Within r2SCAN+U, CrSnF4 in C2/c is found to have an elastic stiffness constant C11 of 55.0 GPa, an elastic stiffness constant C12 of 22.3 GPa, an elastic stiffness constant C13 of 23.7 GPa, an elastic stiffness constant C22 of 61.1 GPa, an elastic stiffness constant C23 of 19.9 GPa and an elastic stiffness constant C33 of 63.9 GPa.
Within DFT (r2SCAN), HfPdIn2 in P4/mmm is found to have an elastic stiffness constant C11 of 172 GPa, an elastic stiffness constant C12 of 86.0 GPa, an elastic stiffness constant C13 of 102 GPa, an elastic stiffness constant C33 of 149 GPa, an elastic stiffness constant C44 of 75.6 GPa and an elastic stiffness constant C66 of 55.6 GPa.
Ti2AgZn in P4mm was studied in DFT (r2SCAN), where its elastic stiffness constant C11 equals 197 GPa, its elastic stiffness constant C12 equals 46.1 GPa, its elastic stiffness constant C13 equals 106 GPa, its elastic stiffness constant C33 equals 147 GPa, its elastic stiffness constant C44 equals 87.2 GPa and its elastic stiffness constant C66 equals 28.6 GPa.
Within r2SCAN+U, SrMn6O11 in Cmc21 is found to have an elastic stiffness constant C44 of 80.6 GPa, an elastic stiffness constant C55 of 60.0 GPa and an elastic stiffness constant C66 of 53.9 GPa.
Zr3Rh2Cu in Cmmm was studied in DFT (r2SCAN), where its elastic stiffness constant C11 equals 209 GPa, its elastic stiffness constant C12 equals 122 GPa, its elastic stiffness constant C13 equals 141 GPa, its elastic stiffness constant C22 equals 213 GPa, its elastic stiffness constant C23 equals 139 GPa and its elastic stiffness constant C33 equals 202 GPa.
Within DFT (r2SCAN), strontium hexahydroxozincate (Sr2Zn(OH)6) in P21/c is found to have an elastic stiffness constant C44 of 43.9 GPa, an elastic stiffness constant C55 of 35.1 GPa, an elastic stiffness constant C66 of 34.2 GPa, an elastic stiffness constant C15 of -4.4 GPa, an elastic stiffness constant C25 of -6.9 GPa and an elastic stiffness constant C35 of 0.5 GPa.
Within r2SCAN+rVV10, BaTe6 in P21/m (remark: elastically unstable) is found to have an elastic stiffness constant C11 of 51.9 GPa, an elastic stiffness constant C12 of 16.1 GPa, an elastic stiffness constant C13 of 9.9 GPa, an elastic stiffness constant C22 of 74.3 GPa, an elastic stiffness constant C23 of 19.3 GPa and an elastic stiffness constant C33 of 14.3 GPa.
Sc2Mg2Cu in I4/mmm was studied in DFT (r2SCAN), where its elastic stiffness constant C11 equals 106 GPa, its elastic stiffness constant C12 equals 33.1 GPa, its elastic stiffness constant C13 equals 47.1 GPa, its elastic stiffness constant C33 equals 63.6 GPa, its elastic stiffness constant C44 equals 56.5 GPa and its elastic stiffness constant C66 equals 34.0 GPa.
FePdPt2O6 in Cmmm was studied in r2SCAN+U, where its elastic stiffness constant C44 equals 33.6 GPa, its elastic stiffness constant C55 equals 64.3 GPa and its elastic stiffness constant C66 equals 110 GPa.
Within DFT (r2SCAN), Sr3LaPd4 in P4/mmm is found to have an elastic stiffness constant C11 of 88.9 GPa, an elastic stiffness constant C12 of 31.2 GPa, an elastic stiffness constant C13 of 28.6 GPa, an elastic stiffness constant C33 of 86.6 GPa, an elastic stiffness constant C44 of 15.3 GPa and an elastic stiffness constant C66 of 18.2 GPa.
C4H4BrCsN2O3 in P21/c was studied in r2SCAN+rVV10, where its elastic stiffness constant C46 equals -1.7 GPa.
Ag4SnSb in P4/mmm was studied in DFT (r2SCAN) (remark: elastically unstable), where its elastic stiffness constant C11 equals 65.4 GPa, its elastic stiffness constant C12 equals 87.6 GPa, its elastic stiffness constant C13 equals 64.0 GPa, its elastic stiffness constant C33 equals 157 GPa, its elastic stiffness constant C44 equals 22.1 GPa and its elastic stiffness constant C66 equals 6.4 GPa.
Na2Ir(OH)6 in P-1 was studied in r2SCAN+rVV10, where its elastic stiffness constant C11 equals 65.4 GPa, its elastic stiffness constant C12 equals 24.5 GPa, its elastic stiffness constant C13 equals 21.6 GPa, its elastic stiffness constant C22 equals 65.4 GPa, its elastic stiffness constant C23 equals 25.1 GPa and its elastic stiffness constant C33 equals 68.8 GPa.
Within DFT (r2SCAN), Sc8P3NSe4 in R-3m is found to have an elastic stiffness constant C11 of 195 GPa, an elastic stiffness constant C12 of 50.0 GPa, an elastic stiffness constant C13 of 60.2 GPa, an elastic stiffness constant C33 of 180 GPa, an elastic stiffness constant C44 of 77.7 GPa and an elastic stiffness constant C14 of -16.0 GPa.
Within DFT (r2SCAN), Sr2Ru2Ga2C in C2/m is found to have an elastic stiffness constant C11 of 117 GPa, an elastic stiffness constant C12 of 15.1 GPa, an elastic stiffness constant C13 of 27.5 GPa, an elastic stiffness constant C22 of 113 GPa, an elastic stiffness constant C23 of 40.2 GPa and an elastic stiffness constant C33 of 68.4 GPa.
CoFe2V3(PO4)6 in P1 was studied in r2SCAN+U, where its elastic stiffness constant C24 equals -10.9 GPa, its elastic stiffness constant C25 equals 0.1 GPa, its elastic stiffness constant C26 equals -23.4 GPa, its elastic stiffness constant C34 equals -13.7 GPa, its elastic stiffness constant C35 equals -21.1 GPa and its elastic stiffness constant C36 equals -0.6 GPa.